## zinc blende gallium monoarsenide, S dopant on an As site complexed with an O dopant on an As site, charge +1, spin 1/2, about Cs symmetry, nucleus: As with 4 Ga at 2.43 to 2.46 Å, 6.19 Å from the atom with the most spin
r2SCAN on HSE06 geometries results
remark: this charge is never the stable one
quadrupole coupling eQVzz/h of ⁷⁵As: 19.8 MHz
net spin on the atom (in its Voronoi cell): 0.013 electrons